Computed values

Sc₅Te₇ (scandium telluride) (P2₁/m) by r²SCAN+rVV10 → enthalpy of formation -1.41 eV per atom
ZnBeTe₂ (zinc beryllium telluride) (I4̄2d) by HSE06 with spin-orbit coupling where it matters, at 300 K → HSE06 density-of-states hole mass mdh 0.69 m_e
LiGd₂SiB₃O₁₀ (Pc) by HSE06 → computed min. direct gap 6.92 eV
ordered Cs₀.₅K₀.₅Se (Pmc2₁) by r²SCAN+rVV10 → enthalpy of formation -1.13 eV per atom